First-principles data

PBE0-D3(BJ) run on gas-phase reaction Ga(NH2)3 → Ga(NH2)2 + NH2 finished: reactant Ga-N distance to the leaving group = 1.816 angstrom, total Wiberg-Mayer bond order to the dissociating ligand = 0.95, relaxed stretching force constant of the bond being broken = 310 N/m, Bader fragment charge of the leaving ligand before dissociation = -0.56 e, non-ZPE-corrected dissociation energy to fragments in their unrelaxed geometries = 383 kJ mol⁻¹
PBE0-D3(BJ) run on gas-phase reaction GaCl2(NHEt) → GaCl2 + NHEt finished: reactant Ga-N distance to the leaving group = 1.782 angstrom, total Wiberg-Mayer bond order to the dissociating ligand = 1.02, relaxed stretching force constant of the bond being broken = 403 N/m, Bader fragment charge of the leaving ligand before dissociation = -0.47 e, non-ZPE-corrected dissociation energy to fragments in their unrelaxed geometries = 344 kJ mol⁻¹